First-principles data

TiPtNi2Si4 [Pm]
functional: TPSS
remark: doubtful: it includes the strain energy of another functional's geometry
E$_f$: -0.4 eV per atom

ordered Ta$_{1.5}$Nb$_{1.5}$C$_2$N [Pm, No. 6], uniaxial strain ε = +4.5% along [001]
functional: PET-OMAD-S (machine-learned potential)
average volume per atom: 12 Å³/atom

ordered Hf$_{0.2}$Ti$_{0.8}$N [R-3m, No. 166]
functional: PET-OMAD-S (machine-learned potential)
frequency of the lowest Γ-point optical mode (negative values denote imaginary frequencies): 107.7 cm-1

AlB$_5$N$_3$P$_3$ [Amm2, No. 38]
functional: r²SCAN+rVV10
E$_f$: -0.2 eV per atom

ordered Hf$_{0.75}$Zr$_{0.25}$O$_2$ [P-42m, No. 111], ε = -3% along [001], all other strain components zero
functional: PBEsol
low-frequency dielectric constant: 44

ordered K$_{0.5}$Na$_{0.5}$TaO$_3$ [P4/mmm, No. 123]
functional: r²SCAN
Voigt–Reuss–Hill shear modulus: 125.2 GPa
Hill-averaged Young's modulus: 313.6 GPa
c$_{11}$: 469.7 GPa
c$_{12}$: 83.15 GPa
c$_{13}$: 79.73 GPa

TaNb$_2$CO$_2$ [Cm, No. 8]
functional: SevenNet-l3i5 (machine-learned potential)
compression modulus: 197 GPa

W3MoSe8 [Imm2], -1.6% biaxial strain in the (010) plane
functional: PBE+D3(BJ)
d$_{max}$ from W to its first coordination shell: 2.527 Å
strain perpendicular to the (010) plane: 0.643 %